{"formula": "Mg2HfTiN4", "sg": "P2/m", "xc": "r2SCAN", "shear modulus [GPa]": 156, "Young's modulus [GPa]": 373, "Poisson ratio": 0.20, "density [g/cm³]": 6.54, "hydrostatic bulk modulus [GPa]": 205, "universal anisotropy index": 0.41}
{"formula": "rhombohedral Li3Pu3VS8", "sg": "R-3m", "xc": "r2SCAN", "field gradient Vzz (Li) [×10²¹ V/m²]": 0.03, "field gradient Vzz (V) [×10²¹ V/m²]": 5.70, "field gradient's asymmetry (V)": 0.00, "quadrupole coupling size (V) [MHz]": 7.17, "highest NQR line (V) [MHz]": 1.54}
{"formula": "hexagonal Ca3Mg3In2Ga", "sg": "P-62m", "xc": "r2SCAN", "colour CIELAB (L*)": 82, "colour CIELAB (a*)": 3, "colour CIELAB (b*)": -1, "colour CIELAB (C*)": 3}
{"formula": "TlPdAuCl6", "sg": "Cm", "xc": "r²SCAN+rVV10", "electron mass (along b) [m_e]": 0.97, "electron mass (normal to the ab plane) [m_e]": 4.4, "electron mass (along a) [m_e]": 49}
{"formula": "orthorhombic Ti6RhIr", "sg": "Cmmm", "xc": "r2SCAN", "unscreened plasma energy of free electrons [eV]": 3.48, "least unscreened plasma energy over polarisations [eV]": 3.11, "lowest plasmon [eV]": 13.21, "plasmonic quality −ε1/ε2 at 633 nm": 0.10, "sunlight absorbed by an opaque piece [%]": 39, "daylight through a 10 nm film [%]": 20}
{"formula": "triclinic K4Mo3O7(O2)4·2H2O", "sg": "P-1", "xc": "r2SCAN", "theoretical least direct gap [eV]": 2.75}
{"formula": "tetragonal Tl2CuF4", "sg": "I4/mmm", "xc": "r2SCAN", "theoretical least direct gap [eV]": 1.02, "theoretical band gap with spin-orbit coupling [eV]": 0.58}
{"formula": "Ba2ScAlO5", "sg": "Cm", "xc": "r2SCAN", "electrons per atom (filled shells, O 2p)": 5.2, "band centre from the valence band top (filled shells, O 2p) [eV]": -1.92}
{"formula": "Cr2Rh6Ir", "sg": "C2/m", "xc": "r2SCAN", "electrons per atom (filled shells, Cr 3d)": 4.9, "band centre from the Fermi level (filled shells, Cr 3d) [eV]": -2.32, "electrons per atom (filled shells, Rh 4d)": 8.2, "band centre from the Fermi level (filled shells, Rh 4d) [eV]": -3.05, "electrons per atom (filled shells, Ir 5d)": 7.8, "band centre from the Fermi level (filled shells, Ir 5d) [eV]": -3.64}
{"formula": "orthorhombic ScZrCu10", "sg": "Pmmm", "xc": "r2SCAN", "nearest neighbours (Cu–Cu) [Å]": 2.39, "nearest neighbours (Sc–Cu) [Å]": 2.78, "nearest neighbours (Zr–Cu) [Å]": 2.79}
{"formula": "tetragonal ZrRu2Zn", "sg": "P4/mmm", "xc": "r2SCAN", "magnetisation [T]": 0.10, "spin polarisation at Fermi level [%]": -35}
{"formula": "hexagonal Ta6CrGa2", "sg": "P-62m", "xc": "r2SCAN", "resistivity times mean free path along worst axis [×10⁻¹⁶ Ω m²]": 26.6}
{"formula": "Ga2Te5", "sg": "Cc", "xc": "r²SCAN+rVV10", "mean electron effective mass [electron masses]": 0.39}
{"formula": "monoclinic Cu3(TeO3)2Cl2", "sg": "C2/m", "xc": "HSE06", "theoretical least direct gap [eV]": 3.40, "theoretical band gap with spin-orbit coupling [eV]": 3.18}
{"formula": "rhombohedral Ni2Rh2Ir", "sg": "R-3m", "xc": "r2SCAN", "formation energy [eV per atom]": 0.06}
{"formula": "tetragonal SrMgBiF", "sg": "P4/nmm", "xc": "r2SCAN", "r2SCAN gap without the coupling [eV]": 1.27}